Task: estimate the WC result for a 2D sheet of TiVO4 (uniaxial strain of -1.5% in the sheet plane, transverse to the shortest primitive vector).
Answer: WF 6.26 eV